First-principles data

- SrSiN2 (space group P21/c): r²SCAN density 4.33 g/cm³, energy above competing phases -90 meV/atom, cohesive energy 5.40 eV/atom
- NaErSe<sub>2</sub> (space group R-3m, No. 166): r2SCAN+rVV10 density 5.89 g/cm³, energy above competing phases -156 meV/atom
- YbBrF (space group P4/nmm, No. 129): r2SCAN+rVV10 density 7.82 g/cm³, energy above competing phases -63 meV/atom, cohesive energy 4.73 eV/atom
- Y<sub>2</sub>ScBC<sub>3</sub> (space group Cmcm, No. 63): r²SCAN density 4.50 g/cm³, energy above competing phases 43 meV/atom, cohesive energy 6.47 eV/atom, states at Fermi level 0.078 per eV per atom